At the DFT (PBEsol) level, Ta2W3CN4 (P-6m2) shows a volume of 10.4 Å³ per atom.